{"formula": "CsCuHfS3 (cesium copper hafnium sulfide)", "sg": "Pnma", "xc": "r2SCAN", "weight loss as sulfur in the first decomposition step [%]": 4.5}